- ZnO (wurtzite), Na content 8.33% and Ga content 8.33% of cation sites, zero stress, one Zn40Na4Ga4O48 special quasirandom structure (SQS): r2SCAN (remark: not checked against measurements) thickness coupling coefficient kt² 9.0 %
- wurtzite AlN with Be on 25% of the cation sites and Ti on 25% of the cation sites, stress-free, one quasi-random Al24Be12Ti12N48 cell: PBEsol (remark: the same calculation in r2SCAN+rVV10 missed its lab check; linear only in small strains) thickness coupling coefficient kt² 21.7 %
- yttrium-doped wurtzite Al0.75Sc0.25N (8.33% of cation sites), (0001) film, -2% biaxial strain, one Al32Sc12Y4N48 SQS: r2SCAN (remark: the same calculation in r2SCAN+rVV10 missed its lab check) thickness coupling coefficient kt² 10.1 %
- Al0.75Sc0.25N (wurtzite), Zn content 4.17% and Si content 4.17% of cation sites, zero stress, one Al32Sc12Si2Zn2N48 special quasirandom structure (SQS): r²SCAN+rVV10 (remark: this method missed its lab check) thickness coupling coefficient kt² 15.1 %